Computed values

Compound	Symmetry	System	Functional	Remark	Result
orthorhombic Mn₂Fe₂PdNi₃	Pmmm	-1.5% uniaxial strain along [010]	MACE-MPA-0 (machine-learned potential)	-	energy difference ΔE with respect to the unstrained lattice 1.000 meV/atom; uniaxial tensile stress (negative in compression) -1.739 GPa
Ni2GeSi	Pmc21	-2.4% uniaxial strain along [100]	RPBE	doubtful: it includes the strain energy of another functional's geometry	energy difference ΔE with respect to the unstrained lattice 2.262 meV/atom
SnSi4Ge5	R3m	+2% biaxial strain in the (11-20) plane	MACE-MPA-0 (machine-learned potential)	-	energy difference ΔE with respect to the unstrained lattice 7.989 meV/atom; average in-plane normal stress (+ tensile, − compressive) 2.686 GPa
SnGe3Si2N8	Pm	+0.8% uniaxial strain along [100]	MACE-MPA-0 (machine-learned potential)	-	energy difference ΔE with respect to the unstrained lattice 0.357 meV/atom; uniaxial tensile stress (negative in compression) 1.125 GPa
hexagonal WMoSe₄	P-6m2	-2.4% biaxial strain in the (0001) plane	rev-vdW-DF2	-	energy difference ΔE with respect to the unstrained lattice 17.32 meV/atom; average in-plane normal stress (+ tensile, − compressive) -5.745 GPa
cubic MgCdGa₄O₈	F-43m	-2% biaxial strain in the (001) plane	LDA	-	energy difference ΔE with respect to the unstrained lattice 4.946 meV/atom; average in-plane normal stress (+ tensile, − compressive) -3.743 GPa
tetragonal BaCaHfTiO₆	I-4	-4.5% biaxial strain in the (001) plane	HSE06	doubtful: it includes the strain energy of another functional's geometry	energy difference ΔE with respect to the unstrained lattice 88.65 meV/atom
rhombohedral ScGaO₃	R32	+2% biaxial strain in the (0001) plane, other dimensions held	CHGNet 0.3.0 (machine-learned potential)	-	energy difference ΔE with respect to the unstrained lattice 12.28 meV/atom; average in-plane normal stress (+ tensile, − compressive) 8.594 GPa
α-LiAlO2	R-3m	-1% biaxial strain in the (0001) plane	PBEsol	-	energy difference ΔE with respect to the unstrained lattice 2.817 meV/atom; average in-plane normal stress (+ tensile, − compressive) -5.167 GPa
Cd4SSeTe2	Pm	+1% uniaxial strain along [010], other dimensions held	PBE	-	energy difference ΔE with respect to the unstrained lattice 0.458 meV/atom; uniaxial tensile stress (negative in compression) 0.595 GPa
HfTi3Si8	Amm2	-3% biaxial strain in the (100) plane, other dimensions held	PET-OMat-S (machine-learned potential)	-	energy difference ΔE with respect to the unstrained lattice 25.72 meV/atom; average in-plane normal stress (+ tensile, − compressive) -9.847 GPa
monoclinic hafnium titanate	P2₁	+3% uniaxial strain along [001], other dimensions held	PBEsol	-	energy difference ΔE with respect to the unstrained lattice 7.962 meV/atom; uniaxial tensile stress (negative in compression) 8.645 GPa